{"compound": "atomic N on the stepped Mo(321) surface", "system": "the most weakly bound atom of an adsorbed layer of 5.4 N atoms/nm² (3 per cell), with the others left on the surface, most stable site", "method": "rev-vdW-DF2", "greatest distance moved by a host atom under the combined influence of the cell's N atoms [Å]": 0.46, "host-lattice strain energy per cell due to all N atoms [eV]": 1.15}
{"compound": "transition state for N diffusion into Ni/Si-terminated NiSi(010)", "system": "axes b < a < c, the most weakly bound atom of an adsorbed layer of 5.2 N atoms/nm² (3 per cell), with the others left on the surface, between its most stable site up to 2.15 Å deep and that 2.15 to 4.3 Å deep", "method": "rev-vdW-DF2", "greatest distance moved by a host atom under the combined influence of the cell's N atoms [Å]": 0.79, "host-lattice strain energy per cell due to all N atoms [eV]": 2.31}
{"compound": "transition-state structure for C diffusing into ScSi(010) (Sc termination)", "system": "axes c < a < b, 1.7 C atoms/nm², between its most stable site on the surface and that up to 2.15 Å deep", "method": "rev-vdW-DF2", "remark": "run without spin, though it may be magnetic", "maximum host-atom displacement [Å]": 0.77, "host strain energy E_strain [eV]": 1.08}
{"compound": "subsurface interstitial P under the Si/Ti-terminated C54-TiSi2(131) surface", "system": "with a < b < c, P at 1.4 atoms/nm², most stable configuration 2.15–4.3 Å beneath the surface", "method": "rev-vdW-DF2", "remark": "metastable, as a structure with a displaced host atom lies over 1 eV lower", "maximum host-atom displacement [Å]": 1.09, "host strain energy E_strain [eV]": 2.98}
{"compound": "atomic nitrogen on the (0001) surface of ferromagnetic cobalt", "system": "weakest-bound of 5 N_ads per cell (10.5 nm⁻²), lowest-energy site, the rest coadsorbed", "method": "rev-vdW-DF2", "greatest distance moved by a host atom under the combined influence of the cell's N atoms [Å]": 0.27, "host-lattice strain energy per cell due to all N atoms [eV]": 0.70}
{"compound": "subsurface O interstitial in TiSi(210) (Si/Ti termination)", "system": "axes b < c < a, the most weakly bound atom of an adsorbed layer of 5.1 O atoms/nm² (5 per cell), with the others left on the surface, most stable site up to 2.15 Å deep", "method": "rev-vdW-DF2", "greatest distance moved by a host atom under the combined influence of the cell's O atoms [Å]": 0.32, "host-lattice strain energy per cell due to all O atoms [eV]": 1.32}
{"compound": "subsurface boron occupying an interstitial position in Ru(10-10)", "system": "1.4 × 10¹⁴ B atoms/cm², most stable position in the 2.15–4.3 Å depth range", "method": "rev-vdW-DF2", "maximum host-atom displacement [Å]": 0.19, "host strain energy E_strain [eV]": 0.90}